Computed values

formula	symmetry	functional	result
Zr$_3$IrPt$_2$Ga$_3$	P$\bar{6}$2m	r²SCAN	atomic volume 17 Å³/atom
KZnP	P6$_3$/mmc	r²SCAN	electronic part of the relative permittivity (ε$_{el}$) 6.85
BaAg$_2$Se$_2$	I4/mmm	r²SCAN+rVV10	calculated direct band gap 1.31 eV
cubic CaAuBi	-	r²SCAN	charge-current spin polarization P$_j$ (majority spin positive) 0.0 %; lowest plasma frequency ω$_p$ along any direction 1.76 eV; highest Drude plasma frequency along any direction 1.76 eV; ρλ figure of merit 93.4 10⁻¹⁶ Ω m²; ρλ along the best axis 93.4 10⁻¹⁶ Ω m²; product of bulk resistivity and mean free path along the least favourable axis 93.4 10⁻¹⁶ Ω m²
NiF4	I41md	r²SCAN+U	net magnetic moment μ 0.0 Bohr magnetons per atom
K2PtCl6-type rubidium hexachlorozirconate	-	HSE	calculated VBM–CBM gap 4.8 eV
CaMgPd2	Fm-3m	r²SCAN, from the optical spectrum	ω$_p$,intra 6.53 eV
Bi$_2$SnTe$_4$	R$\bar{3}$m	HSE	calculated direct band gap 0.64 eV